According to transition-state theory on rev-vdW-DF2//r2SCAN+rVV10 (no better than guessing on published processes), the initial uptake of (2,4-dimethylpentadienyl)(ethylcyclopentadienyl)ruthenium after the inhibitor butanal (100 Pa; a full layer wherever it stays) on bare Ru(0001) surface versus a methylated amorphous SiO2 surface used to model SiOCH, with 2.8 Si-CH3 and 1.4 OH per nm² (precursor partial pressure 10 Pa) (remark: this method missed its lab check on sticking probabilities; first steps on ideal surfaces, not a film's selectivity; one patch of a glass that a learned potential made; the slab may have a lower form; this approach missed its lab check on selectivity; uptake on Ru(0001) may be too high; uptake on SiOCH may be too low) has a log10 uptake rate on Ru(0001) minus log10 uptake rate on SiOCH at 250 °C of -0.9 and a log10 uptake rate on Ru(0001) minus log10 uptake rate on SiOCH at 350 °C of -0.9.